formula & symmetry & functional & electronic density of states at the Fermi level N(EF) [per eV per atom] \\
\hline
Ag2RhF6 & P42/mnm & r2SCAN meta-GGA & 0.66 \\
CuPd2Te2 & Ibam & r2SCAN meta-GGA & 0.56 \\
MgCu3 & I4/mmm & r2SCAN meta-GGA & 0.29 \\
Ca2PdPt3Al4 & P-4m2 & r2SCAN meta-GGA & 0.44 \\